First-principles data

DFT (PBEsol) gives the neutral H interstitial (H$_\text{i}$) in TiTaRuAl$_5$ (P4/mmm, no. 123) (32-atom host supercell, chemical potentials taken from the elemental phases) a formation energy of 0.08 eV.
r²SCAN+rVV10 gives a neutral Al vacancy (V$_\text{Al}$) (next to 6 Al, 4 Ir and 4 Pt) in Ir$_2$PtNiAl$_4$ (P4mm, no. 99) (32-atom host supercell, chemical potentials taken from the elemental phases) a formation energy of 2.10 eV.
hybrid DFT (HSE06) predicts that neutral antisite Mo on the Cu sublattice (Mo$_\text{Cu}$) (next to 9 Al and 3 Mo) in NbMoCu$_2$Al$_8$ (P312, no. 149) (36-atom host supercell, chemical potentials taken from the elemental phases) (remark: doubtful: it includes the strain energy of another functional's geometry) has a formation energy of -1.46 eV.
DFT (LDA) predicts that a neutral S vacancy (4-fold site) in MgMnBi2S4Cl2 (C2/m) (30-atom cell, from the pure elements) (remark: not the ground state; doubtful: it includes the strain energy of another functional's geometry) has a formation energy of 2.23 eV.